DFT results

GaSe2 (P-1, #2) | r2SCAN with spin–orbit coupling | valence-band spin splitting Δv 0.00 meV | valence-band spin-splitting coefficient α 0.00 eV Å | conduction-band spin splitting 0.00 meV | k-linear conduction-band spin-splitting coefficient 0.00 eV Å